baddeleyite-type HfO2, Si_Hf-Sn_Hf, q = 0, point group C1 / RPBE at r2SCAN's lattice / mean separation of the defect's silicon atom from 4 neighbouring oxygen atoms 1.698 Å
InGaZnO4 [P2/m], Si_Ga-v_In, row-ordered Ga/Zn, charge state -2, C1 symmetry / RPBE at r2SCAN's lattice / mean separation of the defect's silicon atom from 4 neighbouring oxygen atoms 1.660 Å